First-principles data

bixbyite In2O3 in Ia-3, Li_In center, charge 0, C2 symmetry
functional: HSE06 at r2SCAN's lattice
average Li–O bond length (4 bonds of the defect Li, 80-site supercell, single k-point): 2.103 Å
length of the defect's O-O bond from a single-k-point calculation in a supercell of 80 sites: 1.474 Å